MoSi2-type Au$_{2}$Al (structure optimized with r2SCAN) was studied in LAK (remark: the lattice has imaginary phonons at 295 K in one or more functionals), where its average Fermi velocity equals 13.3 ×10⁵ m/s.

Na2Au in I4/mcm (r2SCAN structure) was studied in DFT-r2SCAN, where its average Fermi velocity equals 11.1 ×10⁵ m/s.

Within DFT-HSE06, La$_{4}$B$_{4}$Cl$_{5}$ in #12 (structure optimized with r2SCAN, axes chosen so that a > c > b) is found to have an average Fermi velocity of 8.77 ×10⁵ m/s.

SrPb in #63 (structure optimized with r2SCAN, axes chosen so that b > a > c) was studied in LAK, where its average Fermi velocity equals 6.10 ×10⁵ m/s.

Within DFT-r2SCAN, LaAuIn in #189 (structure optimized with r2SCAN) is found to have an average Fermi velocity of 4.32 ×10⁵ m/s.

skutterudite LaRu$_{4}$Sb$_{12}$ (structure optimized with r2SCAN) was studied in LAK, where its average Fermi velocity equals 2.70 ×10⁵ m/s.

LuNi$_{2}$Si$_{2}$ in #139 (structure optimized with r2SCAN) was studied in DFT-PBEsol, where its average Fermi velocity equals 5.17 ×10⁵ m/s.

Within DFT-PBEsol, NbPt3 in Pmmn (r2SCAN structure, axes a < c < b) is found to have an average Fermi velocity of 3.93 ×10⁵ m/s.

Within DFT-PBEsol, LaRhIn in #189 (structure optimized with r2SCAN) is found to have an average Fermi velocity of 3.53 ×10⁵ m/s.

Zr$_{5}$Ge$_{3}$ in #193 (structure optimized with r2SCAN) was studied in DFT-r2SCAN, where its average Fermi velocity equals 4.03 ×10⁵ m/s.

Ba$_{3}$Al$_{5}$ in #194 (structure optimized with r2SCAN) was studied in DFT-r2SCAN, where its average Fermi velocity equals 4.32 ×10⁵ m/s.

Within DFT-PBEsol, Sc$_{2}$Ir in #227 (structure optimized with r2SCAN) is found to have an average Fermi velocity of 1.26 ×10⁵ m/s.